DFT results

| Formula | Symmetry | Method | Result |
|---|---|---|---|
| RuPtGaAl | F-43m | PBEsol | elastic modulus C44 101.6 GPa; direction-averaged Drude plasma frequency 4.617 eV; directionally averaged resistivity–mean free path product 16.58 10⁻¹⁶ Ω m²; polycrystalline Poisson's ratio ν (Hill average) 0.354; longitudinal sound velocity vl (polycrystalline) 5.112 km/s; polycrystalline shear wave velocity 2.431 km/s |
| WMo | P21/m | r2SCAN | formation energy from the elements 0.0 eV/atom |